Computed values

| Crystal | Symmetry | expt. | Functional | Δn (HSE06) | Refractive index n (HSE06) |
|---|---|---|---|---|---|
| Ca4HfN4 | P-1 | - | HSE06, on the structure from r2SCAN, of the electrons alone, at long wavelengths | 0.040 | 2.244 |
| Ba2AlSn2F11 | P32 | - | HSE06, on the structure from r2SCAN, of the electrons alone, at long wavelengths | 0.017 | 1.596 |
| BT2 | Pnma | - | HSE06, on the structure from r2SCAN, of the electrons alone, at long wavelengths | 0.007 | 2.010 |
| Ba2Bi2O5 | P21/c | - | HSE06, on the structure from r2SCAN+rVV10, of the electrons alone, at long wavelengths | 0.171 | 2.155 |
| ScSbS3 | P21/m | - | HSE06, on the structure from r2SCAN+rVV10, of the electrons alone, at long wavelengths | 0.654 | 2.750 |
| NiBSe3 | C2/m | - | HSE06, on the structure from r2SCAN+rVV10, of the electrons alone, at long wavelengths | 1.580 | 3.973 |
| SiP4O12 | Pbcn | - | HSE06, on the structure from r2SCAN, of the electrons alone, at long wavelengths | 0.018 | 1.524 |
| ZnAlON | P3m1 | - | HSE06, on the structure from r2SCAN+rVV10, of the electrons alone, at long wavelengths | 0.040 | 1.976 |
| Ba3Gd2O5(O2) | C2/m | - | HSE06, on the structure from r2SCAN, of the electrons alone, at long wavelengths | 0.037 | 1.885 |
| In2Ga4O9 | P-3c1 | - | HSE06, on the structure from r2SCAN, of the electrons alone, at long wavelengths | 0.036 | 1.998 |
| CaTi2O5 | Pbam | - | HSE06, on the structure from r2SCAN+rVV10, of the electrons alone, at long wavelengths | 0.219 | 2.106 |
| Hf3TiO8 | P-1 | - | HSE06, on the structure from r2SCAN, of the electrons alone, at long wavelengths | 0.090 | 2.159 |
| Zr2Se3S3 | Pm | - | HSE06, on the structure from r2SCAN+rVV10, of the electrons alone, at long wavelengths | 0.652 | 2.718 |
| wolframite-type zinc molybdenum oxide | - | - | HSE06, on the structure from r2SCAN, of the electrons alone, at long wavelengths | 0.199 | 2.222 |
| thortveitite (scandium pyrosilicate) | C2/m | refractive index = 1.793 (thortveitite, single crystal, at 589 nm, middle principal value) | HSE06, on the structure from r2SCAN, of the electrons alone, at long wavelengths | 0.063 | 1.778 |
| NaAlTe2 | I4/mcm | - | HSE06, on the structure from r2SCAN+rVV10, of the electrons alone, at long wavelengths | 0.283 | 2.579 |
| cesium magnesium triiodide | P63/mmc | - | HSE06, on the structure from r2SCAN+rVV10, of the electrons alone, at long wavelengths | 0.020 | 1.863 |
| TaMo2O6 | P42/mnm | - | HSE06, on the structure from r2SCAN, of the electrons alone, at long wavelengths | 0.301 | 2.968 |
| Na4WO5 | P-1 | - | HSE06, on the structure from r2SCAN, of the electrons alone, at long wavelengths | 0.080 | 1.749 |
| BiCuP2Se6 | R-3 | - | HSE06, on the structure from r2SCAN+rVV10, of the electrons alone, at long wavelengths | 0.711 | 2.925 |
| In2SnO4 | Ama2 | - | HSE06, on the structure from r2SCAN, of the electrons alone, at long wavelengths | 0.099 | 2.003 |
| Rb2TaF7 | Pmmn | - | HSE06, on the structure from r2SCAN, of the electrons alone, at long wavelengths | 0.014 | 1.405 |
| plumbous oxide | Cmcm | PbO (litharge, P4/nmm): refractive index = 2.66 (at 589 nm, anisotropic crystal); PbO (massicot, Pbcm): size of the birefringence = 0.2 (at 671 nm, greatest minus least index, Li light) | HSE06, on the structure from r2SCAN+rVV10, of the electrons alone, at long wavelengths | 0.261 | 2.513 |
| triclinic CaGe2O5 | - | - | HSE06, on the structure from r2SCAN+rVV10, of the electrons alone, at long wavelengths | 0.056 | 1.845 |